## ScYN2 in Pmmn
hybrid DFT (HSE06) results
calculated band gap Eg: 1.0 eV